First-principles data

cubic AgAlLi2 (F-43m) by rev-vdW-DF2 -> average DOS within approximately ±0.2 eV of the Fermi level 0.321 states/eV per atom, ⟨vF⟩ 10.08 10⁵ m/s, VRH shear modulus G 27.67 GPa, modulus of elasticity (Hill average) 70.09 GPa, elastic stiffness coefficient c11 65.79 GPa, elastic stiffness coefficient c12 42.22 GPa
tetragonal Sb (P4/mmm) by LDA (remark: doubtful: it includes the strain energy of another functional's geometry) -> relative energy vs. the I41/amd polymorph -78.40 meV per atom